Computed values

rhombohedral Y$_8$GaTe$_4$S$_3$ (space group R$\bar{3}$m) by r2SCAN+rVV10 -> Y 4d projected DOS at the Fermi level (states/eV per Y atom) 0.41, Ga 4s projected DOS at the Fermi level (states/eV per Ga atom) 0.003, Ga 4p projected DOS at the Fermi level (states/eV per Ga atom) 0.15, Te 5s projected DOS at the Fermi level (states/eV per Te atom) 0.004, Te 5p projected DOS at the Fermi level (states/eV per Te atom) 0.063, S 3p projected DOS at the Fermi level (states/eV per S atom) 0.034
monoclinic intermetallic Ta$_6$Nb$_3$Zn (space group P2$_1$/m) by DFT (r2SCAN) -> Ta 5d projected DOS at the Fermi level (states/eV per Ta atom) 0.91, Nb 4d projected DOS at the Fermi level (states/eV per Nb atom) 0.93, Zn 3d projected DOS at the Fermi level (states/eV per Zn atom) 0.028
orthorhombic Sc$_3$Ni$_2$Ge$_3$ (scandium nickel germanide) (space group Cmcm) by DFT (r2SCAN) -> Sc 3d projected DOS at the Fermi level (states/eV per Sc atom) 0.47, Ni 3d projected DOS at the Fermi level (states/eV per Ni atom) 0.31, Ge 4s projected DOS at the Fermi level (states/eV per Ge atom) 0.011, Ge 4p projected DOS at the Fermi level (states/eV per Ge atom) 0.17
Sr2MgAu4Si3 (space group P-4m2) by DFT (r2SCAN) -> Sr 4d projected DOS at the Fermi level (states/eV per Sr atom) 0.59, Au 5d projected DOS at the Fermi level (states/eV per Au atom) 0.12, Si 3p projected DOS at the Fermi level (states/eV per Si atom) 0.50
orthorhombic La$_7$Ga$_3$N$_2$ (lanthanum gallium nitride) (space group Cmmm) by DFT (r2SCAN) -> La 5d projected DOS at the Fermi level (states/eV per La atom) 0.77, La 4f projected DOS at the Fermi level (states/eV per La atom) 0.091, Ga 4s projected DOS at the Fermi level (states/eV per Ga atom) 0.024, Ga 4p projected DOS at the Fermi level (states/eV per Ga atom) 0.56, N 2p projected DOS at the Fermi level (states/eV per N atom) 0.046
HfZr2P (space group Cmcm) by DFT (r2SCAN) -> Hf 5d projected DOS at the Fermi level (states/eV per Hf atom) 1.04, Zr 4d projected DOS at the Fermi level (states/eV per Zr atom) 0.97, P 3p projected DOS at the Fermi level (states/eV per P atom) 0.093
Ca4AuBi2 (space group R-3m) by r2SCAN+rVV10 -> Ca 3d projected DOS at the Fermi level (states/eV per Ca atom) 0.58, Au 5d projected DOS at the Fermi level (states/eV per Au atom) 0.015, Bi 6s projected DOS at the Fermi level (states/eV per Bi atom) 0.057, Bi 6p projected DOS at the Fermi level (states/eV per Bi atom) 0.059
Bi3TeSe3 (space group P21/m) by r2SCAN+rVV10 -> Bi 6s projected DOS at the Fermi level (states/eV per Bi atom) 0.010, Bi 6p projected DOS at the Fermi level (states/eV per Bi atom) 0.59, Te 5s projected DOS at the Fermi level (states/eV per Te atom) 0.059, Te 5p projected DOS at the Fermi level (states/eV per Te atom) 0.14, Se 4p projected DOS at the Fermi level (states/eV per Se atom) 0.11
hexagonal Zr$_4$InSnN$_2$ (zirconium indium tin nitride) (space group P$\bar{6}$m2) by DFT (r2SCAN) -> Zr 4d projected DOS at the Fermi level (states/eV per Zr atom) 0.67, In 5s projected DOS at the Fermi level (states/eV per In atom) 0.021, In 5p projected DOS at the Fermi level (states/eV per In atom) 0.20, Sn 5s projected DOS at the Fermi level (states/eV per Sn atom) 0.028, Sn 5p projected DOS at the Fermi level (states/eV per Sn atom) 0.20, N 2p projected DOS at the Fermi level (states/eV per N atom) 0.074
GaRh2O6 (space group P42/mnm) by DFT (r2SCAN) -> Ga 4s projected DOS at the Fermi level (states/eV per Ga atom) 0.002, Ga 4p projected DOS at the Fermi level (states/eV per Ga atom) 0.009, Rh 4d projected DOS at the Fermi level (states/eV per Rh atom) 0.45, O 2p projected DOS at the Fermi level (states/eV per O atom) 0.18
LaMn6Al6 (space group Imm2) by DFT (r2SCAN) -> La 5d projected DOS at the Fermi level (states/eV per La atom) 0.55, La 4f projected DOS at the Fermi level (states/eV per La atom) 0.072, Mn 3d projected DOS at the Fermi level (states/eV per Mn atom) 0.67, Al 3p projected DOS at the Fermi level (states/eV per Al atom) 0.25
cubic Zr$_3$GeTe$_3$ (space group I4$_1$32) by r2SCAN+rVV10 -> Zr 4d projected DOS at the Fermi level (states/eV per Zr atom) 0.74, Ge 4s projected DOS at the Fermi level (states/eV per Ge atom) 0.002, Ge 4p projected DOS at the Fermi level (states/eV per Ge atom) 0.027, Te 5s projected DOS at the Fermi level (states/eV per Te atom) 0.002, Te 5p projected DOS at the Fermi level (states/eV per Te atom) 0.13
hexagonal SrNiCuSi (strontium nickel copper silicide) (space group P$\bar{6}$m2) by DFT (r2SCAN) -> Sr 4d projected DOS at the Fermi level (states/eV per Sr atom) 0.37, Ni 3d projected DOS at the Fermi level (states/eV per Ni atom) 0.58, Cu 3d projected DOS at the Fermi level (states/eV per Cu atom) 0.11, Si 3p projected DOS at the Fermi level (states/eV per Si atom) 0.48
monoclinic intermetallic La$_3$NiPt (space group C2/m) by DFT (r2SCAN) -> La 5d projected DOS at the Fermi level (states/eV per La atom) 0.97, La 4f projected DOS at the Fermi level (states/eV per La atom) 0.10, Ni 3d projected DOS at the Fermi level (states/eV per Ni atom) 0.35, Pt 5d projected DOS at the Fermi level (states/eV per Pt atom) 0.15
SrLa8Ir4 (space group C2/m) by DFT (r2SCAN) -> Sr 4d projected DOS at the Fermi level (states/eV per Sr atom) 0.87, La 5d projected DOS at the Fermi level (states/eV per La atom) 0.81, La 4f projected DOS at the Fermi level (states/eV per La atom) 0.071, Ir 5d projected DOS at the Fermi level (states/eV per Ir atom) 0.10
tetragonal Sc$_2$Rh$_5$BeB$_2$ (scandium rhodium beryllium boride) (space group P4/mbm) by DFT (r2SCAN) -> Sc 3d projected DOS at the Fermi level (states/eV per Sc atom) 0.45, Rh 4d projected DOS at the Fermi level (states/eV per Rh atom) 0.38, B 2p projected DOS at the Fermi level (states/eV per B atom) 0.19
tetragonal intermetallic Ir$_4$PtAl$_5$ (space group P4/mmm) by DFT (r2SCAN) -> Ir 5d projected DOS at the Fermi level (states/eV per Ir atom) 0.18, Pt 5d projected DOS at the Fermi level (states/eV per Pt atom) 0.21, Al 3p projected DOS at the Fermi level (states/eV per Al atom) 0.086
orthorhombic Ba$_2$AgGeSi$_2$ (space group Fmmm) by DFT (r2SCAN) -> Ba 5d projected DOS at the Fermi level (states/eV per Ba atom) 0.25, Ag 4d projected DOS at the Fermi level (states/eV per Ag atom) 0.013, Ge 4s projected DOS at the Fermi level (states/eV per Ge atom) 0.011, Ge 4p projected DOS at the Fermi level (states/eV per Ge atom) 0.075, Si 3p projected DOS at the Fermi level (states/eV per Si atom) 0.15
monoclinic Ni$_2$InSe$_2$S (space group Cc) by DFT (r2SCAN) -> Ni 3d projected DOS at the Fermi level (states/eV per Ni atom) 0.30, In 5s projected DOS at the Fermi level (states/eV per In atom) 0.011, In 5p projected DOS at the Fermi level (states/eV per In atom) 0.022, Se 4p projected DOS at the Fermi level (states/eV per Se atom) 0.056, S 3p projected DOS at the Fermi level (states/eV per S atom) 0.039
tetragonal intermetallic TiPd$_5$Zn$_4$ (space group P4/mmm) by DFT (r2SCAN) -> Ti 3d projected DOS at the Fermi level (states/eV per Ti atom) 1.32, Pd 4d projected DOS at the Fermi level (states/eV per Pd atom) 0.16, Zn 3d projected DOS at the Fermi level (states/eV per Zn atom) 0.007
tetragonal intermetallic Y$_2$RhPd$_3$Ga$_4$ (space group P$\bar{4}$m2) by DFT (r2SCAN) -> Y 4d projected DOS at the Fermi level (states/eV per Y atom) 0.87, Rh 4d projected DOS at the Fermi level (states/eV per Rh atom) 0.38, Pd 4d projected DOS at the Fermi level (states/eV per Pd atom) 0.24, Ga 4s projected DOS at the Fermi level (states/eV per Ga atom) 0.048, Ga 4p projected DOS at the Fermi level (states/eV per Ga atom) 0.57
Pt8In2P (space group P4/mmm) by DFT (r2SCAN) -> Pt 5d projected DOS at the Fermi level (states/eV per Pt atom) 0.52, In 5s projected DOS at the Fermi level (states/eV per In atom) 0.10, In 5p projected DOS at the Fermi level (states/eV per In atom) 0.069, P 3p projected DOS at the Fermi level (states/eV per P atom) 0.13
monoclinic HfNbSe$_4$ (hafnium niobium selenide) (space group P2/m) by r2SCAN+rVV10 -> Hf 5d projected DOS at the Fermi level (states/eV per Hf atom) 0.34, Nb 4d projected DOS at the Fermi level (states/eV per Nb atom) 1.29, Se 4p projected DOS at the Fermi level (states/eV per Se atom) 0.15
rhombohedral Cr$_2$(PO$_4$)$_3$ (space group R$\bar{3}$) by r2SCAN+U -> Cr 3d projected DOS at the Fermi level (states/eV per Cr atom) 0.81, P 3p projected DOS at the Fermi level (states/eV per P atom) 0.012, O 2p projected DOS at the Fermi level (states/eV per O atom) 0.22
Hf6Zn6N (space group Fd-3m) by DFT (r2SCAN) -> Hf 5d projected DOS at the Fermi level (states/eV per Hf atom) 1.44, Zn 3d projected DOS at the Fermi level (states/eV per Zn atom) 0.026, N 2p projected DOS at the Fermi level (states/eV per N atom) 0.042
hexagonal ZrCr$_3$Ge$_2$ (zirconium chromium germanide) (space group P6$_3$/mmc) by DFT (r2SCAN) -> Zr 4d projected DOS at the Fermi level (states/eV per Zr atom) 0.42, Cr 3d projected DOS at the Fermi level (states/eV per Cr atom) 0.53, Ge 4s projected DOS at the Fermi level (states/eV per Ge atom) 0.034, Ge 4p projected DOS at the Fermi level (states/eV per Ge atom) 0.12
La2PtCu5 (space group Cmcm) by DFT (r2SCAN) -> La 5d projected DOS at the Fermi level (states/eV per La atom) 0.87, La 4f projected DOS at the Fermi level (states/eV per La atom) 0.10, Pt 5d projected DOS at the Fermi level (states/eV per Pt atom) 0.16, Cu 3d projected DOS at the Fermi level (states/eV per Cu atom) 0.080
rhombohedral intermetallic La$_4$ZnGa$_2$ (space group R$\bar{3}$m) by DFT (r2SCAN) -> La 5d projected DOS at the Fermi level (states/eV per La atom) 1.16, La 4f projected DOS at the Fermi level (states/eV per La atom) 0.083, Zn 3d projected DOS at the Fermi level (states/eV per Zn atom) 0.010, Ga 4s projected DOS at the Fermi level (states/eV per Ga atom) 0.030, Ga 4p projected DOS at the Fermi level (states/eV per Ga atom) 0.51
hexagonal Zr$_3$SiC$_2$ (space group P6$_3$/mmc) by DFT (r2SCAN) -> Zr 4d projected DOS at the Fermi level (states/eV per Zr atom) 0.42, Si 3p projected DOS at the Fermi level (states/eV per Si atom) 0.21, C 2p projected DOS at the Fermi level (states/eV per C atom) 0.068
orthorhombic ordered Zr$_{0.5}$Ti$_{0.5}$Rh (space group Cmcm) by DFT (r2SCAN) -> Zr 4d projected DOS at the Fermi level (states/eV per Zr atom) 0.41, Ti 3d projected DOS at the Fermi level (states/eV per Ti atom) 0.61, Rh 4d projected DOS at the Fermi level (states/eV per Rh atom) 0.28
monoclinic SrLa$_7$Cu$_4$Sn$_4$O$_{24}$ (space group Pm) by DFT (r2SCAN) -> Sr 4d projected DOS at the Fermi level (states/eV per Sr atom) 0.007, La 5d projected DOS at the Fermi level (states/eV per La atom) 0.010, La 4f projected DOS at the Fermi level (states/eV per La atom) 0.007, Cu 3d projected DOS at the Fermi level (states/eV per Cu atom) 0.94, Sn 5s projected DOS at the Fermi level (states/eV per Sn atom) 0.012, Sn 5p projected DOS at the Fermi level (states/eV per Sn atom) 0.015
monoclinic Pt$_9$SnSb$_2$ (platinum tin antimonide) (space group P2/m) by DFT (r2SCAN) -> Pt 5d projected DOS at the Fermi level (states/eV per Pt atom) 0.43, Sn 5s projected DOS at the Fermi level (states/eV per Sn atom) 0.041, Sn 5p projected DOS at the Fermi level (states/eV per Sn atom) 0.11, Sb 5s projected DOS at the Fermi level (states/eV per Sb atom) 0.079, Sb 5p projected DOS at the Fermi level (states/eV per Sb atom) 0.49